First-principles data

CaInI3 (Cmcm) by r²SCAN+rVV10 -> magnetization M 0.00 μ_B/atom
CuCo2O4 (I4_1/amd) by r2SCAN -> magnetization M 0.00 μ_B/atom
Li2NiW2O8 (P-1) by PBE -> magnetization M 0.00 μ_B/atom
rock-salt RbF (Fm-3m) by PBE -> magnetization M 0.00 μ_B/atom
Sr7Co2O10 (Imm2) by r2SCAN (remark: the magnetic order is undecided) -> magnetization M 0.00 μ_B/atom
KAg4Cl5 (I-4) by r2SCAN -> magnetization M 0.00 μ_B/atom
RbPt3B2 (P6/mmm) by r2SCAN -> magnetization M 0.00 μ_B/atom
HfAl3C3 (P6_3/mmc) by PBE -> magnetization M 0.00 μ_B/atom
EuRe4Si2 (Cmmm) by PBE -> magnetization M 0.00 μ_B/atom
double perovskite La2MgTiO6 by r²SCANh -> magnetization M 0.00 μ_B/atom
Gd4ThCN4 (I4/mmm) by r2SCAN (remark: the magnetic order is undecided) -> magnetization M 0.00 μ_B/atom
KMgCrF6 (R-3m) by r²SCAN+U -> magnetization M 0.00 μ_B/atom